First-principles data

crystal, functional, remark, thermochemical threshold at 0 K [eV]
fragmentation of a free Zn(NiPr2) molecule into Zn⁺ + NiPr2⁻ by inelastic electron scattering, B2GP-PLYP-D3(BJ)//ωB97X-D3(BJ), not checked against measurements, 9.10
the gas-phase dissociative electron attachment e⁻ + OsOF4 → OsOF3⁻ + F, PBE0-D3(BJ)//ωB97X-D3(BJ), not checked against measurements, 0.36
the gas-phase dissociative ionization e⁻ + InH(OMe) → InH⁺ + OCH3 + 2 e⁻, r2SCAN-D4//ωB97X-D3(BJ), not checked against measurements, 9.75
the gas-phase dissociative ionization e⁻ + MoF3Cl2 → MoF2Cl2⁺ + F + 2 e⁻, CCSD(T)//ωB97X-D3(BJ), not checked against measurements; some of this molecule's thresholds have a large triples correction, 12.76